Relaxed structures from a DFT study of Fe on Ge's site at the 90° Shockley partial in Ge (Fd-3m)

They can include metastable forms and reference structures, such as a clean host or a free molecule. Learned potentials proposed many of the starting structures, and made any amorphous part.

The defect in the dipole's cell (FeGe575, charge +2, net moment 2 μB), relaxed in r2SCAN:
576
Lattice="19.6782 -19.7375 0.0104 21.9969 19.7375 -0.0297 0 0 16.0607" pbc="T T T"
Ge 20.495 -16.856 0.031
Ge 22.781 -16.025 0.022
Ge 15.726 -13.56 0.023
Ge 22.683 -13.565 0.011
Ge 18.045 -12.738 0.019
Ge 24.965 -12.708 0.002
Ge 11.011 -10.291 0.023
Ge 18.013 -10.267 0.011
Ge 20.335 -9.453 0.002
Ge 20.368 -6.986 -0.001
Ge 15.731 -6.155 0
Ge 8.614 -6.145 0.016
Ge 8.528 -3.668 0.006
Ge 15.836 -3.684 -0.002
Ge 36.256 -3.726 0.037
Ge 3.823 -2.881 0.034
Ge 31.8 -2.865 0.036
Ge 18.538 -0.421 0
Ge 7.674 2.916 -0.002
Ge 21.17 2.874 -0.011
Ge 35.507 2.851 0.027
Ge 14.366 3.02 0.009
Ge 23.519 3.697 -0.016
Ge 37.82 3.709 0.01
Ge 16.668 3.769 -0.007
Ge 30.676 6.06 0.028
Ge 16.726 6.209 -0.002
Ge 23.624 6.163 -0.009
Ge 33.009 6.942 0.004
Ge 19.032 7.012 -0.009
Ge 25.967 6.967 -0.007
Ge 25.991 9.439 -0.002
Ge 19.047 9.464 0.002
Ge 14.45 10.267 0.01
Ge 21.353 10.284 -0.005
Ge 28.325 10.252 0.013
Ge 14.41 12.708 0.041
Ge 21.309 12.746 0.002
Ge 28.293 12.734 0.003
Ge 16.688 13.557 0.015
Ge 23.618 13.562 -0.001
Ge 23.512 16.026 0.006
Ge 18.851 16.852 0.022
Ge 3.484 -0.416 0.098
Ge 38.182 -0.426 0.063
Ge 1.118 0.413 0.057
Ge 7.95 0.446 0.081
Ge 35.809 0.381 0.074
Ge 30.69 3.543 0.053
Ge 13.932 0.642 0.269
Fe 31.068 -0.584 0.45
Ge 11.61 0.648 1.303
Ge 29.044 -0.604 1.849
Ge 11.047 3 1.839
Ge 12.198 -6.082 1.947
Ge 12.234 -3.578 1.878
Ge 24.386 0.399 1.9
Ge 8.716 7.063 1.932
Ge 17.035 -16.842 2.045
Ge 19.334 -16.015 2.038
Ge 19.225 -13.555 2.026
Ge 26.12 -13.528 1.996
Ge 14.535 -12.753 2.034
Ge 21.529 -12.738 2.016
Ge 14.515 -10.267 2.018
Ge 21.49 -10.278 2.008
Ge 28.372 -10.25 1.97
Ge 23.793 -9.454 2.003
Ge 30.688 -9.495 1.988
Ge 9.843 -9.436 2.033
Ge 16.849 -9.445 2.021
Ge 30.668 -7.074 1.986
Ge 16.879 -6.968 2.02
Ge 23.818 -7.003 1.997
Ge 9.845 -6.926 2.019
Ge 19.222 -6.161 2.008
Ge 26.126 -6.204 1.981
Ge 32.93 -6.202 2.045
Ge 26.21 -3.759 1.976
Ge 5.029 -3.691 2.046
Ge 19.334 -3.692 2.01
Ge 28.518 -3.001 1.975
Ge 21.684 -2.872 1.989
Ge 14.678 -2.814 1.983
Ge 22.002 -0.417 1.97
Ge 17.5 0.426 2.027
Ge 39.348 0.429 2.025
Ge 4.261 2.886 2.023
Ge 17.729 2.885 2.005
Ge 24.69 2.856 1.974
Ge 27.088 3.631 1.96
Ge 34.267 3.635 2.032
Ge 20.051 3.706 1.996
Ge 6.51 3.765 1.983
Ge 13.277 3.897 1.989
Ge 27.148 6.116 1.985
Ge 34.203 6.123 2.015
Ge 20.154 6.168 1.999
Ge 13.301 6.304 2.002
Ge 29.51 6.908 2.036
Ge 15.609 7.044 2.003
Ge 22.476 6.992 1.996
Ge 29.517 9.417 2.018
Ge 15.605 9.477 2.014
Ge 22.505 9.458 2.004
Ge 17.9 10.293 2.006
Ge 24.828 10.275 2.002
Ge 17.851 12.744 2.013
Ge 24.796 12.745 2.009
Ge 20.144 13.564 2.01
Ge 27.117 13.575 2.01
Ge 20.03 16.02 2.013
Ge 22.318 16.849 2.01
Ge 21.998 19.314 2.022
Ge 32.863 -3.742 2.07
Ge 35.118 -2.897 2.055
Ge 7.353 -2.829 2.05
Ge 34.607 -0.469 2.085
Ge 15.184 -0.382 2.08
Ge 4.663 0.431 2.103
Ge 31.922 2.737 2.092
Ge 7.078 -0.358 2.204
Ge 32.082 0.242 2.443
Ge 11.742 -0.356 3.608
Ge 27.852 0.342 3.804
Ge 11.129 -2.765 3.912
Ge 25.479 -0.435 3.903
Ge 9.891 3.85 3.861
Ge 9.873 6.275 3.917
Ge 20.504 -16.848 4.047
Ge 22.789 -16.015 4.041
Ge 15.742 -13.554 4.039
Ge 22.684 -13.559 4.026
Ge 18.059 -12.734 4.034
Ge 24.974 -12.733 4.014
Ge 11.01 -10.293 4.039
Ge 18.024 -10.267 4.025
Ge 24.933 -10.286 4.008
Ge 20.344 -9.452 4.017
Ge 27.228 -9.472 3.987
Ge 13.338 -9.42 4.017
Ge 20.378 -6.987 4.012
Ge 27.231 -7.044 3.994
Ge 13.351 -6.917 3.991
Ge 29.541 -6.311 3.997
Ge 22.698 -6.162 4.001
Ge 8.683 -6.056 4.037
Ge 15.713 -6.125 4.025
Ge 29.561 -3.908 3.99
Ge 22.813 -3.699 3.994
Ge 36.287 -3.73 4.044
Ge 15.791 -3.643 4.03
Ge 8.667 -3.534 4.03
Ge 3.796 -2.889 4.044
Ge 18.186 -2.858 4.017
Ge 25.139 -2.886 3.974
Ge 38.242 -0.418 4.019
Ge 1.133 0.423 4.038
Ge 20.894 0.417 4.008
Ge 35.883 0.414 3.991
Ge 28.241 2.789 3.979
Ge 14.3 2.91 3.974
Ge 21.184 2.875 3.998
Ge 35.529 2.873 4.033
Ge 7.622 3.016 4.017
Ge 16.611 3.716 4.005
Ge 23.536 3.693 3.979
Ge 37.84 3.718 4.024
Ge 16.703 6.173 4.008
Ge 23.636 6.164 3.995
Ge 33.012 6.939 4.027
Ge 19.013 6.99 4.003
Ge 25.982 6.97 3.988
Ge 12.162 7.071 4.005
Ge 19.037 9.446 4.007
Ge 12.15 9.492 4.008
Ge 26.01 9.454 4.003
Ge 14.452 10.284 4.012
Ge 21.343 10.272 4.01
Ge 28.348 10.288 4.014
Ge 14.419 12.722 4.031
Ge 21.301 12.735 4.016
Ge 28.34 12.788 4.012
Ge 16.701 13.556 4.02
Ge 23.608 13.553 4.014
Ge 23.493 16.015 4.015
Ge 18.877 16.856 4.02
Ge 3.463 -0.422 4.052
Ge 18.517 -0.404 4.073
Ge 14.039 0.447 4.059
Ge 30.692 3.511 4.098
Ge 30.679 6.04 4.058
Ge 31.788 -3 4.159
Ge 8.042 0.626 4.307
Ge 31.359 -0.633 4.725
Ge 10.356 0.634 5.344
Ge 28.999 -0.626 5.705
Ge 24.395 0.409 5.937
Ge 10.926 2.977 5.869
Ge 19.225 -13.557 6.046
Ge 26.119 -13.513 6.037
Ge 14.557 -12.731 6.044
Ge 21.53 -12.739 6.037
Ge 14.527 -10.254 6.023
Ge 21.491 -10.277 6.028
Ge 28.382 -10.262 5.991
Ge 23.795 -9.454 6.014
Ge 30.684 -9.464 6.024
Ge 9.84 -9.44 6.045
Ge 16.859 -9.44 6.029
Ge 16.89 -6.97 6.022
Ge 23.819 -7 6.012
Ge 30.679 -7.042 6.027
Ge 9.842 -6.935 6.042
Ge 19.23 -6.162 6.016
Ge 26.126 -6.196 5.997
Ge 12.19 -6.087 6.014
Ge 26.201 -3.752 5.991
Ge 5.01 -3.711 6.041
Ge 19.347 -3.697 6.011
Ge 12.219 -3.584 5.987
Ge 28.51 -3.003 5.972
Ge 21.695 -2.869 5.998
Ge 7.314 -2.823 6.028
Ge 22.037 -0.417 5.991
Ge 39.382 0.425 6.024
Ge 4.265 2.898 6.039
Ge 17.716 2.88 6.015
Ge 24.674 2.867 5.988
Ge 13.237 3.741 5.99
Ge 20.048 3.7 6.001
Ge 27.055 3.657 5.971
Ge 6.52 3.787 6.046
Ge 27.134 6.135 5.998
Ge 13.27 6.188 5.997
Ge 20.152 6.166 6.01
Ge 34.236 6.154 6.034
Ge 29.489 6.938 6.031
Ge 8.732 7.042 5.951
Ge 15.573 7.005 6.009
Ge 22.478 6.981 6.003
Ge 22.504 9.449 6.014
Ge 29.508 9.435 6.022
Ge 15.587 9.453 6.02
Ge 17.892 10.262 6.012
Ge 24.827 10.261 6.012
Ge 17.855 12.711 6.015
Ge 24.789 12.732 6.017
Ge 20.143 13.559 6.022
Ge 27.109 13.557 6.018
Ge 20.039 16.019 6.027
Ge 22.329 16.85 6.027
Ge 22.051 19.323 6.03
Ge 17.029 -16.848 6.068
Ge 19.331 -16.021 6.059
Ge 32.977 -6.255 6.072
Ge 32.949 -3.834 6.119
Ge 35.168 -2.901 6.056
Ge 14.633 -2.812 6.062
Ge 6.795 -0.385 6.139
Ge 34.951 -0.426 6.053
Ge 4.489 0.428 6.088
Ge 17.331 0.433 6.08
Ge 32.017 2.782 6.142
Ge 34.327 3.68 6.058
Ge 14.904 -0.345 6.196
Ge 32.669 0.38 6.485
Ge 10.223 -0.392 7.626
Ge 27.963 0.345 7.795
Ge 10.849 -2.804 7.921
Ge 25.541 -0.43 7.918
Ge 9.892 3.835 7.91
Ge 22.691 -13.557 8.045
Ge 24.972 -12.696 8.035
Ge 18.018 -10.263 8.043
Ge 24.944 -10.25 8.026
Ge 13.343 -9.449 8.032
Ge 20.339 -9.448 8.034
Ge 27.246 -9.436 7.996
Ge 13.375 -6.961 8.004
Ge 20.371 -6.981 8.03
Ge 27.267 -6.993 8.007
Ge 15.729 -6.155 8.03
Ge 22.695 -6.161 8.018
Ge 29.573 -6.192 8.024
Ge 8.611 -6.145 8.047
Ge 36.313 -3.788 8.034
Ge 8.523 -3.668 8.037
Ge 15.835 -3.684 8.027
Ge 22.809 -3.695 8.012
Ge 29.612 -3.745 8.027
Ge 18.208 -2.873 8.017
Ge 25.142 -2.875 7.994
Ge 18.545 -0.42 8.017
Ge 20.888 0.418 7.981
Ge 36.047 0.387 8.045
Ge 28.227 2.81 7.964
Ge 7.672 2.914 8.03
Ge 21.174 2.875 8.01
Ge 14.368 3.019 8.037
Ge 23.524 3.693 7.998
Ge 16.668 3.773 8.019
Ge 30.659 6.087 8.039
Ge 16.725 6.215 8.021
Ge 23.626 6.16 8.014
Ge 9.865 6.257 7.96
Ge 33.002 6.942 8.033
Ge 12.166 7.032 7.999
Ge 19.033 7.013 8.018
Ge 25.97 6.959 8.011
Ge 25.991 9.435 8.022
Ge 12.158 9.452 8.002
Ge 19.046 9.466 8.027
Ge 28.324 10.247 8.035
Ge 14.458 10.255 8.037
Ge 21.354 10.281 8.023
Ge 21.309 12.743 8.032
Ge 28.291 12.731 8.031
Ge 16.717 13.513 8.024
Ge 23.618 13.56 8.03
Ge 23.51 16.024 8.037
Ge 18.889 16.838 8.04
Ge 20.503 -16.852 8.069
Ge 22.787 -16.02 8.058
Ge 15.734 -13.557 8.059
Ge 18.051 -12.733 8.054
Ge 11.008 -10.291 8.055
Ge 3.822 -2.883 8.067
Ge 3.489 -0.416 8.14
Ge 38.345 -0.429 8.052
Ge 1.128 0.415 8.11
Ge 7.943 0.445 8.114
Ge 35.528 2.827 8.072
Ge 30.635 3.587 8.055
Ge 37.83 3.713 8.055
Ge 14.431 12.686 8.069
Ge 31.92 -2.979 8.162
Ge 13.934 0.641 8.297
Ge 32.504 -0.65 8.731
Ge 11.612 0.646 9.332
Ge 12.234 -3.577 9.908
Ge 34.776 -0.633 9.852
Ge 28.797 -0.452 9.935
Ge 24.347 0.405 9.927
Ge 11.049 2.997 9.868
Ge 26.12 -13.531 10.027
Ge 21.529 -12.735 10.049
Ge 14.497 -10.295 10.047
Ge 21.494 -10.274 10.039
Ge 28.372 -10.256 10
Ge 30.687 -9.503 10.014
Ge 23.798 -9.443 10.033
Ge 30.677 -7.085 10.015
Ge 16.87 -6.98 10.049
Ge 23.826 -6.987 10.026
Ge 9.843 -6.926 10.05
Ge 19.213 -6.167 10.037
Ge 26.136 -6.173 10.011
Ge 12.196 -6.082 9.978
Ge 19.326 -3.697 10.037
Ge 26.23 -3.718 10.007
Ge 21.673 -2.873 10.014
Ge 28.539 -2.916 10.036
Ge 14.68 -2.813 10.013
Ge 21.978 -0.416 9.994
Ge 17.733 2.889 10.032
Ge 24.671 2.86 10.003
Ge 27.062 3.641 9.995
Ge 20.058 3.707 10.024
Ge 6.51 3.762 10.015
Ge 13.28 3.893 10.018
Ge 27.138 6.124 10.016
Ge 34.158 6.054 10.038
Ge 20.156 6.171 10.03
Ge 13.305 6.298 10.029
Ge 15.613 7.038 10.034
Ge 22.48 6.988 10.025
Ge 8.715 7.059 9.961
Ge 29.511 9.422 10.046
Ge 15.611 9.468 10.046
Ge 22.504 9.456 10.035
Ge 17.904 10.286 10.039
Ge 24.829 10.269 10.032
Ge 17.857 12.733 10.05
Ge 24.793 12.741 10.041
Ge 20.148 13.558 10.044
Ge 27.116 13.57 10.042
Ge 22.319 16.846 10.047
Ge 17.036 -16.854 10.084
Ge 19.334 -16.019 10.075
Ge 19.225 -13.557 10.059
Ge 14.5 -12.792 10.062
Ge 16.834 -9.462 10.051
Ge 9.839 -9.436 10.063
Ge 32.965 -6.292 10.11
Ge 5.025 -3.695 10.08
Ge 35.212 -3.025 10.065
Ge 7.349 -2.831 10.083
Ge 15.192 -0.382 10.107
Ge 4.655 0.428 10.147
Ge 17.51 0.428 10.051
Ge 39.342 0.416 10.095
Ge 31.708 2.769 10.134
Ge 4.261 2.884 10.058
Ge 34.169 3.532 10.056
Ge 29.498 6.916 10.064
Ge 20.034 16.013 10.052
Ge 21.995 19.31 10.078
Ge 32.949 -3.874 10.16
Ge 7.072 -0.36 10.241
Ge 31.079 0.364 10.39
Ge 11.749 -0.357 11.636
Ge 11.13 -2.765 11.942
Ge 27.654 0.377 11.912
Ge 9.893 3.844 11.89
Ge 9.873 6.268 11.945
Ge 24.971 -12.737 12.044
Ge 24.929 -10.29 12.036
Ge 20.331 -9.464 12.045
Ge 27.223 -9.478 12.012
Ge 13.331 -9.429 12.045
Ge 20.366 -6.998 12.039
Ge 27.223 -7.049 12.016
Ge 13.348 -6.923 12.02
Ge 29.532 -6.321 12.013
Ge 22.684 -6.17 12.029
Ge 29.557 -3.915 12.015
Ge 22.791 -3.709 12.02
Ge 18.183 -2.859 12.047
Ge 25.108 -2.889 12.004
Ge 25.348 -0.43 11.975
Ge 38.112 -0.438 12.041
Ge 35.678 0.335 11.993
Ge 20.891 0.417 12.046
Ge 28.169 2.807 12.041
Ge 35.467 2.815 12.046
Ge 14.304 2.909 12.004
Ge 21.184 2.875 12.033
Ge 7.624 3.012 12.047
Ge 16.616 3.715 12.036
Ge 23.536 3.692 12.021
Ge 37.791 3.679 12.044
Ge 16.705 6.171 12.042
Ge 23.637 6.163 12.031
Ge 19.015 6.991 12.038
Ge 25.983 6.968 12.029
Ge 12.163 7.059 12.031
Ge 12.152 9.476 12.031
Ge 19.034 9.45 12.048
Ge 26.009 9.452 12.038
Ge 21.343 10.272 12.045
Ge 28.348 10.284 12.05
Ge 28.34 12.784 12.045
Ge 23.605 13.551 12.049
Ge 20.502 -16.854 12.082
Ge 22.786 -16.019 12.073
Ge 15.714 -13.587 12.065
Ge 22.681 -13.564 12.056
Ge 18.035 -12.755 12.062
Ge 11.004 -10.304 12.066
Ge 18.011 -10.285 12.053
Ge 8.682 -6.058 12.068
Ge 15.71 -6.129 12.054
Ge 36.304 -3.766 12.109
Ge 15.789 -3.646 12.06
Ge 8.668 -3.535 12.061
Ge 3.791 -2.892 12.08
Ge 3.448 -0.427 12.099
Ge 18.515 -0.404 12.105
Ge 1.11 0.415 12.098
Ge 14.046 0.447 12.088
Ge 30.646 6.071 12.108
Ge 32.994 6.922 12.052
Ge 14.461 10.246 12.061
Ge 14.435 12.671 12.094
Ge 21.297 12.735 12.055
Ge 16.706 13.529 12.068
Ge 23.487 16.013 12.055
Ge 18.875 16.851 12.061
Ge 31.782 -3.008 12.153
Ge 30.604 3.564 12.174
Ge 8.048 0.623 12.338
Ge 31.23 -0.648 12.647
Ge 10.363 0.634 13.373
Ge 28.917 -0.677 13.693
Ge 10.928 2.977 13.9
Ge 28.376 -10.271 14.015
Ge 23.782 -9.469 14.041
Ge 30.681 -9.487 14.042
Ge 30.666 -7.069 14.04
Ge 23.799 -7.019 14.037
Ge 19.223 -6.169 14.045
Ge 26.102 -6.221 14.019
Ge 12.191 -6.089 14.043
Ge 26.16 -3.784 14.011
Ge 19.339 -3.703 14.043
Ge 12.221 -3.586 14.016
Ge 28.457 -3.051 13.989
Ge 21.686 -2.876 14.032
Ge 24.348 0.413 14.022
Ge 17.716 2.879 14.049
Ge 24.665 2.869 14.043
Ge 13.239 3.74 14.021
Ge 20.049 3.698 14.037
Ge 27.045 3.664 14.05
Ge 13.271 6.187 14.028
Ge 20.153 6.165 14.044
Ge 8.729 7.033 13.978
Ge 15.577 6.994 14.049
Ge 22.478 6.982 14.039
Ge 22.504 9.449 14.048
Ge 24.828 10.261 14.046
Ge 17.001 -16.863 14.087
Ge 19.309 -16.036 14.083
Ge 19.21 -13.572 14.072
Ge 26.117 -13.518 14.065
Ge 14.533 -12.757 14.069
Ge 21.517 -12.751 14.064
Ge 14.515 -10.272 14.05
Ge 21.479 -10.29 14.056
Ge 16.848 -9.453 14.057
Ge 9.84 -9.444 14.075
Ge 16.882 -6.979 14.051
Ge 9.843 -6.938 14.071
Ge 32.953 -6.263 14.1
Ge 32.889 -3.833 14.146
Ge 5.012 -3.713 14.072
Ge 35.118 -2.914 14.088
Ge 7.317 -2.824 14.059
Ge 14.635 -2.812 14.093
Ge 34.725 -0.463 14.121
Ge 22.006 -0.422 14.05
Ge 4.497 0.427 14.118
Ge 17.332 0.432 14.116
Ge 39.251 0.4 14.07
Ge 4.266 2.896 14.068
Ge 34.271 3.631 14.074
Ge 6.521 3.783 14.075
Ge 27.13 6.14 14.05
Ge 34.206 6.119 14.057
Ge 29.485 6.943 14.093
Ge 15.59 9.438 14.068
Ge 29.506 9.437 14.067
Ge 17.888 10.268 14.059
Ge 17.845 12.721 14.075
Ge 24.79 12.732 14.05
Ge 20.134 13.564 14.062
Ge 27.11 13.556 14.051
Ge 20.025 16.028 14.075
Ge 22.316 16.851 14.067
Ge 21.97 19.317 14.073
Ge 6.801 -0.386 14.169
Ge 14.905 -0.345 14.228
Ge 31.953 2.709 14.15
Ge 32.388 0.234 14.583
Ge 10.228 -0.391 15.654
Ge 28.029 0.297 15.838
Ge 9.893 3.837 15.939
Ge 27.233 -9.46 16.022
Ge 13.377 -6.96 16.033
Ge 27.237 -7.025 16.027
Ge 29.547 -6.264 16.036
Ge 22.692 -6.169 16.048
Ge 29.573 -3.837 16.017
Ge 22.803 -3.703 16.044
Ge 25.136 -2.894 16.025
Ge 10.853 -2.804 15.95
Ge 25.568 -0.453 15.959
Ge 20.876 0.418 16.035
Ge 28.269 2.777 16.011
Ge 9.864 6.26 15.99
Ge 12.165 7.034 16.029
Ge 12.153 9.457 16.033
Ge 24.93 -10.266 16.054
Ge 13.346 -9.448 16.06
Ge 18.209 -2.875 16.052
